DFT results

Al₅Ni₂Ho (Immm) was studied in r2SCAN meta-GGA (remark: 4f moments left out), where its total magnetic moment per atom equals 0.00 μ_B/atom.
Experimentally, SnO2 (cassiterite, P42/mnm) has a bulk modulus of 200 GPa (isothermal). SnO2 (Pbcn) was studied in r2SCAN meta-GGA, where its bulk modulus B equals 196 GPa.